DFT results

orthorhombic NbSn2 intermetallic [Fddd, No. 70], under 3 GPa / DFT (LDA) / DOS within ~0.4 eV of EF: 0.524 states/eV per atom
tetragonal Sc4IrCu3 intermetallic [I4/mmm, No. 139], ordered, space group I4/mmm, 42% unlike pairs / DFT-PBEsol / DOS within ~0.4 eV of EF: 0.720 states/eV per atom / energy difference ΔE with respect to the P4/mmm ordered configuration: -15.38 meV/atom
Mo16AgAu [C2/m], +1.6% uniaxial strain along [100], other dimensions held / hybrid DFT (HSE06) / DOS within ~0.4 eV of EF: 0.667 states/eV per atom
orthorhombic Ti4NbW3Cu4 intermetallic [Pmm2, No. 25] / DFT (r2SCAN) / DOS within ~0.4 eV of EF: 0.637 states/eV per atom / energy difference ΔE with respect to the I4mm ordered configuration: 2.104 meV/atom